When an additional O atom in a-W2N (mean over cells, most stable site half filled in equilibrium with ideal triplet O2 gas) is calculated with DFT-r2SCAN (remark: not checked against measurements; a site's energy may be too low, if the glass itself settled; a cell of the glass isn't fully settled; a most stable site has a host atom moved to another place, and a lower one may have been missed; the glass itself settled at a site, which makes this unsure; a learned potential made the glass), the log₁₀(p/bar) of the gas at 25 °C is -107.2, the log₁₀(p/bar) of the gas at 100 °C is -83.8 and the log₁₀(p/bar) of the gas at 400 °C is -42.4.

When an additional N atom in a-TiN (mean over cells, most stable site half filled in equilibrium with ideal N2 gas) is calculated with PBEsol on rescaled r²SCAN geometries (remark: not checked against measurements; a most stable site has a host atom moved to another place, and a lower one may have been missed; a learned potential made the glass), the log₁₀(p/bar) of the gas at 25 °C is -66.2, the log₁₀(p/bar) of the gas at 100 °C is -51.1 and the log₁₀(p/bar) of the gas at 400 °C is -24.4.